Calculated properties

We ran r²SCAN+rVV10 on monoclinic WNBr₃ (P2₁/m) and found that its bulk modulus B0 is 14 GPa.
When rhombohedral CsAu₃Tl₂P₂ (R-3m) is calculated with r²SCAN+rVV10, the shear modulus is 3 GPa and the E-modulus is 10 GPa.
We ran r2SCAN on Ti2CrB6 (P6/mmm) and found that its formation energy per atom is -0.8 eV atom⁻¹.
We ran r2SCAN on RbPbF3 (P63) and found that its total magnetic moment per atom is 0.0 μB/atom.
We ran PBE on double perovskite Ca₂FeOsO₆ (P2₁/c) and found that its cell volume per atom is 12 Å³/atom.
When NaTlSn2 (C2221) is calculated with r2SCAN, the cell volume per atom is 31 Å³/atom.
When orthorhombic TlPO₄ (Cmcm) is calculated with HSE06, the total magnetic moment per atom is 0.0 μB/atom.
We ran PBEsol on Ni3In (Pm-3m) and found that its cell volume per atom is 12 Å³/atom.